DFT results

At the PET-OMat-S (machine-learned potential) level, Cl substituting for Br (next to 6 K) in CsK2Br3 (space group P-3m1) (1 in 12) shows a substitution energy of -0.40 eV.

At the DFT-HSE06 level, the (001) surface of CsLiCl2 (space group P4/nmm) (film thickness 9.4 Å) shows a conduction band minimum below the vacuum level of 0.75 eV.

At the HSEsol level, the (11-20) surface of PdNiCu2 (space group R-3m) (7.8 Å film) shows a calculated energy gap of 0.00 eV.

At the DFT-PBEsol level, Rb2LiCoCl6 (space group P-3m1) shows an elastic modulus C33 of 33.26 GPa, an elastic modulus C44 of 2.72 GPa, an isotropic Poisson ratio (VRH) of 0.282, a polycrystalline longitudinal sound velocity of 2.702 km s⁻¹, an aggregate shear-wave velocity V_S of 1.490 km s⁻¹ and a Debye temperature from elastic wave velocities of 171.2 K.

According to DFT-PBEsol, CoPt7Ge4 (space group Pm) (remark: doubtful: it relaxed to a cell whose proportions differ from the given one's by over 8%) has a formation energy from the elements of -0.31 eV per atom.

According to DFT (LDA), a neutral copper vacancy defect (Vac_Cu) in Zr2CuS4 (space group I4_1/amd) (28-atom supercell, elemental reference states) (remark: doubtful: it includes the strain energy of another functional's geometry) has a formation energy E_f of 0.02 eV.

At the DFT (LDA) level, the (0001) surface of RbMo3Se3 (space group P6_3/m) (film thickness 11.2 Å) (remark: doubtful: it includes the strain energy of another functional's geometry) shows a surface energy γ of 0.99 J m-2.

According to DFT-r2SCAN, manganese replacing vanadium (Mn_V) in TaV2C2 (space group R-3m) (substitution level 1/14) has a length of lattice vector a of 3.020 Å, a unit-cell parameter c of 21.04 Å, an average distance from the impurity site to the 3 nearest atoms of 2.048 Å and a change in cell volume per atom of 0.087 %.

According to HSE12s+SOC, Y2CI2 (space group P-3m1) has a calculated minimum direct energy gap of 1.563 eV and a reciprocal of the direction-averaged inverse hole effective mass of 0.387 m_0.

According to PBEsol+DMFT, La6Co2N (space group C2/m) has a maximum dynamically screened moment of a d shell in the paramagnetic state of 0.071 μ_B, a maximum short-time (τ = 0) d-shell moment of 1.405 μ_B and a quasiparticle mass renormalisation of 1.049.

At the DFT-PBEsol level, germanium replacing cobalt (Ge_Co) in V3Co (space group Pm-3n) (substitution level 1/8) shows an average DOS within approximately ±0.4 eV of the Fermi level of 1.060 states/eV per atom.

At the DFT-PBEsol level, a neutral selenium antisite on the sulfur site (Se_S) (site 1 of 4) in MgZn5S4Se2 (space group P3m1) (36-atom supercell, elemental reference states) shows a formation energy E_f of 0.29 eV.

At the PBEsol+U level, a nanosheet of FeWO4Cl (space group P4/nmm) (2-layer) (remark: not the ground state) shows a conduction band minimum below the vacuum level of 6.08 eV.

According to r2SCAN+D3(BJ), the (100) surface of In3Al2Sb5 (space group I-4m2) (4.5 Å film) has an ionization potential (IP) of 4.99 eV.

According to PET-OMAD-S (machine-learned potential), CaY2InN (space group P4/mmm) has a B_0 of 78 GPa.

At the DFT-r2SCAN level, HfAgZn (space group P-6m2) shows a calculated energy gap of 0.00 eV.